## orthorhombic YFeO3
B3LYP results
highest Γ phonon frequency (with NAC): 641 1/cm

## strontium hexaferrite (SrFe12O19)
RPBE results
highest Γ phonon frequency (with NAC): 599 1/cm

## Li2GeO3 (#36)
r2SCAN results
highest Γ phonon frequency (with NAC): 922 1/cm

## BaMnO3 (#186)
BLYP results
highest Γ phonon frequency (with NAC): 632 1/cm

## rock-salt KBr (#225)
r²SCAN0 results
highest Γ phonon frequency (with NAC): 164 1/cm
LO(Γ) frequency: 164 1/cm
lab value: zone-centre LO phonon = 163 cm⁻¹ (at 77 or 295 K)

## 1T-TiSe2
RPBE results
remark: it relaxed far from the starting structure; the same as without the splitting, since it is a metal in RPBE
highest Γ phonon frequency (with NAC): 285 1/cm

## rutile MnF2
r²SCAN+D3 results
remark: D3 may have made this false; with HSE06's ε∞
highest Γ phonon frequency (with NAC): 513 1/cm

## cubic ZrO2
PBE+D3 results
highest Γ phonon frequency (with NAC): 645 1/cm
LO(Γ) frequency: 645 1/cm
lab value: zone-centre LO phonon = 680 cm⁻¹ (fluorite)

## α-CsCl
HSE06+D3 results
highest Γ phonon frequency (with NAC): 164 1/cm
LO(Γ) frequency: 164 1/cm
lab value: zone-centre LO phonon = 165 cm⁻¹ (CsCl type, infrared reflectivity oscillator fit)

## matlockite-type BiOBr
r²SCAN0 results
highest Γ phonon frequency (with NAC): 555 1/cm

## 1T-ZrS2 (P-3m1)
BLYP results
remark: it relaxed far from the starting structure
highest Γ phonon frequency (with NAC): 318 1/cm

## FePS3 (#12)
PBE+D3 results
remark: D3 may have made this false
highest Γ phonon frequency (with NAC): 566 1/cm